When IrGaSi (Aea2) (temperature: 300) is calculated with derived from AMSET without the carriers' screening of phonons (r²SCAN's bands fitted to HSE06's, with spin-orbit coupling), and from the phonons' Boltzmann equation (r²SCAN), the peak n-type ZT at 900 K with the lattice thermal conductivity scaled from 300 K is 0.61.
When scheelite LuVO₄ is calculated with derived from AMSET without the carriers' screening of phonons (r²SCAN's bands fitted to HSE06's, with spin-orbit coupling), and from the phonons' Boltzmann equation (r²SCAN), the peak n-type ZT at 900 K with the lattice thermal conductivity scaled from 300 K is 0.1.
When CdTe₂ (Pa-3, cubic) (temperature: 300) is calculated with derived from AMSET without the carriers' screening of phonons (r²SCAN's bands fitted to HSE06's, with spin-orbit coupling), and from the phonons' Boltzmann equation (r²SCAN+rVV10), the peak n-type ZT at 900 K with the lattice thermal conductivity scaled from 300 K is 2.28.
When ScInO3 (R-3) is calculated with derived from AMSET without the carriers' screening of phonons (r²SCAN's bands fitted to HSE06's, with spin-orbit coupling), and from the phonons' Boltzmann equation (r²SCAN), the peak n-type ZT at 900 K with the lattice thermal conductivity scaled from 300 K is 0.050.